wurtzite CoO(0001) with 5.7 bridging OH per nm² (a model of cobalt's native oxide), full inhibitor layer of (dimethylamino)trimethylsilane (bound by SiMe3(NMe2) + H* → SiC3H9* + C2H7N), 1.40 nm² cell, 2.8 molecules per nm² by r2SCAN+rVV10 (remark: this layer may not form) => highest occupied level of the slab (relative to vacuum) -3.50 eV, lowest unoccupied level of the slab (relative to vacuum) -2.49 eV
bare TiSi2 (C54) (001), reaction MoCl5 → MoCl4* + Cl* at a full inhibitor layer of acetylacetone (enol) (bound by Hacac → C5H7O2* + H*; 2.6 per nm²), 1.57 nm² surface unit cell by optB88-vdW//r2SCAN+rVV10 (remark: not checked against measurements; an unconfirmed saddle; its electronic state is in doubt; the inhibitors move aside, over an unknown barrier; the slab has a lower form) => transition-state energy (relative to the separated reactants) -2.14 eV, shift of the transition-state energy by the inhibitor (inhibited less uninhibited surface, each at its best site) 4.66 eV
amorphous indium gallium oxide with an atomic In:Ga ratio of 1:5, Ga atom (bonded to 4 O; to 5 O without the defect; 2.38 Å from the defect) at an O vacancy (charge 0; the missing O was bonded to 1 In and 3 Ga; nearest metals Ga at 1.3 Å, In at 2.2 Å, Ga at 2.4 Å, Ga at 3.0 Å and In at 3.5 Å) by r2SCAN (remark: such values missed their lab check; a learned potential made the glass) => quadrupole coupling C_Q of ⁷¹Ga 20.3 MHz, field-gradient asymmetry η 0.27
HF attack on cluster-modeled low-k organosilicate (Si(CH3)2(OH)-OSiH3) in water with Si-O bond rupture, microsolvated by 3 extra waters, 1 mol/L etchant, associative route by ωB97M-V/SMD//B3LYP-D4 (remark: this method missed its lab check) => gas-phase electronic part of the Gibbs energy barrier at 25 °C 59.1 kJ/mol, continuum solvation part of the Gibbs energy barrier at 25 °C -24.4 kJ/mol, zero-point part of the Gibbs energy barrier at 25 °C -0.2 kJ/mol, thermal enthalpy part of the Gibbs energy barrier at 25 °C 1.1 kJ/mol, entropic (-TΔS) part of the Gibbs energy barrier at 25 °C 47.1 kJ/mol
amorphous HfO2 with 6.7 F per nm², top Hf atom (originally bonded to 5 F and 1 O) carrying 4 Br (the surface has 4 F fewer), 1.19 nm² cell by r2SCAN+rVV10 (remark: a state may be metastable; one patch of a glass that a learned potential made; the surface is metastable, as it has a lower form) => Bader charge of the Hf atom 2.58 e, total Bader charge of the ligands -2.51 e, outward displacement of the Hf atom 0.39 Å, length of the Hf atom's shortest bond to the surface 1.97 Å, number of the Hf atom's remaining bonds to the surface 3
GaN (wurtzite), Be content 16.7% and Zr content 16.7% of cation sites, fully relaxed, single Ga32Be8Zr8N48 SQS by HSE06 (remark: not checked against measurements) => lattice constant a 3.214 Å, lattice constant c 5.076 Å
amorphous InGaZnO_x (In/Ga/Zn molar ratio 1/1/4), 12 O atoms (those within 4 Å of the defect) at an O vacancy holding one H (charge +1; as H on metal; the missing O was bonded to 1 In and 3 Zn; nearest metals Zn at 1.7 Å, Zn at 1.9 Å, In at 2.2 Å, Zn at 2.5 Å and Ga at 3.6 Å) by r2SCAN (remark: not checked against measurements; a learned potential made the glass; without the cell's charged background, about 0.2 eV higher per unit of positive charge) => mean initial-state O 1s binding-energy shift (relative to the same atoms without the defect) 0.17 eV
the reaction MoO2Cl* → MoO2* + Cl* on Mo/Si-terminated tetragonal MoSi2(110) by rev-vdW-DF2 (remark: the barrier may be too low, as DFT didn't follow the whole path; the saddle is mainly another motion than the bond's breaking) => Mo-Cl distance in the transition state (breaking bond) 3.81 Å, magnitude of the transition state's imaginary frequency (rigid slab) 100 cm-1, net Bader charge on the adsorbate in the transition state -1.76 e, zero-point correction to the forward barrier -0.01 eV
bare Mo(110), reaction C4H9S* → C4H8 + SH* at a full inhibitor layer of butanethiol (bound by BuSH → C4H9S* + ½ H2; 5.9 per nm²), 1.54 nm² cell by transition-state theory on r2SCAN+rVV10 (remark: this method missed its lab check on layers' densities and losses; a higher saddle may lie on the way; the loss may only thin the layer; with estimated vibrations) => log10 of the net rate per site in s⁻¹, ignoring competing reactions (150 °C) -9.2, log10 of the net rate per site in s⁻¹, ignoring competing reactions (250 °C) -4.9, log10 of the net rate per site in s⁻¹, ignoring competing reactions (350 °C) -2.0, log10 of the net rate per site in s⁻¹, ignoring competing reactions (450 °C) 0.1
gaseous GaCl2(AsH3), name: (arsine)dichlorogallium by ωB97M-V//ωB97X-D3(BJ) (remark: not checked against measurements) => vertical ionization energy 8.04 eV, adiabatic ionization energy 6.77 eV, vertical electron affinity 1.81 eV, adiabatic electron affinity 2.96 eV, anion vertical detachment energy 3.74 eV
the reaction CCHCHCCHC(C)O* → CCHCHCCHCC* + O* on Rh(211) by harmonic transition-state theory on rev-vdW-DF2 (remark: this method missed its lab check on barriers) => log10 of the forward rate constant in s⁻¹ (200 °C) 5.2, log10 of the forward rate constant in s⁻¹ (300 °C) 6.7, log10 of the forward rate constant in s⁻¹ (400 °C) 7.7, log10 of the backward rate constant in s⁻¹ (300 °C, per site at unit coverages) 3.3
amorphous SiO2 with 4.1×10¹⁴ OH/cm², reaction RuCpEt(CO)2 → Ru(C5H5)Et(CO)* + CO (RuCpEt(CO)2 = dicarbonyl(cyclopentadienyl)(ethyl)ruthenium) at a full inhibitor layer of (dimethylamino)trimethylsilane (bound by SiMe3(NMe2) + H* → SiC3H9* + C2H7N; 2.8 per nm²), 1.45 nm² slab cell, gas phase at 10 Pa by transition-state theory on r2SCAN+rVV10 (remark: not checked against measurements; from a constrained structure, not a true saddle; one patch of a glass that a learned potential made; the final products' energy is unknown; the slab has a lower form; with estimated vibrations) => log10 of the net rate per site in s⁻¹, ignoring competing reactions (150 °C) -50.2, log10 of the net rate per site in s⁻¹, ignoring competing reactions (250 °C) -40.8, log10 of the net rate per site in s⁻¹, ignoring competing reactions (350 °C) -34.4